PBEsol predicts that MnTiSb2 (No. 164) (fixed MnHfSb2 cell) has a computed band gap of 0.00 eV.
LDA (VWN) predicts that Cu6SiGe (Pmm2) (-3% uniaxial strain along [100]) has a computed band gap of 0.00 eV.
HLE17 gives CuInSi2O6 (No. 146) (+1% isotropic strain within the (0001) plane) a computed band gap of 0.88 eV.
HSE06 predicts that DyAgCu3Au (R3m) has a computed band gap of 0.00 eV.
PBEsol0 predicts that Cs4F3Br (No. 47) has a computed band gap of 6.35 eV.
HSE06 predicts that Y2Pd3ZnSi4 (P-4m2) has a computed band gap of 0.00 eV.
HSE06 gives In2ScB2N5 (No. 8) (fixed In2AlB2N5 cell) a computed band gap of 2.65 eV.
PBEsol gives AgAlTiSe4 (I-4) (on the lattice of AgAlSnSe4) a computed band gap of 0.97 eV.
HSE06+D3 gives C8H8O2Se2 (P-1) a computed band gap of 1.82 eV.
CAM-B3LYP gives Na4C4P3N (No. 25) a computed band gap of 6.31 eV.
HSE06 predicts that RbCaClBr2 (No. 63) (fixed KCaClBr2 cell) has a computed band gap of 5.96 eV.
OFR2 gives Ag2InSbSe4 (No. 67) a computed band gap of 0.00 eV.
HSE06 predicts that Mg2PbZnTe4 (No. 6) (+0.5% uniaxial deformation along [100]) has a computed band gap of 1.25 eV.
rVV10 predicts that HfSnMgN (Cmcm) (on the lattice of HfSnZnN) has a computed band gap of 0.00 eV.
r2SCAN+D3(BJ)-ATM predicts that VSiC2 (P3m1) (-0.5% uniaxial strain along [11-20]) has a computed band gap of 0.00 eV.
HSE06@PBE gives a sheet of InTe a computed band gap of 2.07 eV.
LDA predicts that BaSrAl2F10 (No. 5) has a computed band gap of 6.56 eV.
r2SCAN gives Be2Zn3S5 (No. 160) a computed band gap of 3.25 eV.
PBEsol+D3(BJ) gives In3NP2 (No. 156) (+1.6% biaxial (0001) strain at constant perpendicular cell length) a computed band gap of 0.00 eV.
PBEsol gives InGa6P7 (No. 119) (+2% biaxial (110) strain at constant perpendicular cell length) a computed band gap of 1.13 eV.
PBEsol+DMFT predicts that TaNbCo2Al4 (No. 115) has a computed band gap of 0.00 eV.
GW (G₀W₀@r2SCAN) predicts that SbInO3 (No. 62) has a computed band gap of 2.87 eV.
HSEsol predicts that Zr2Ta3Cr (No. 166) has a computed band gap of 0.00 eV.
rev-vdW-DF2+U+SOC gives BaCoZn3 (No. 221) a computed band gap of 0.00 eV.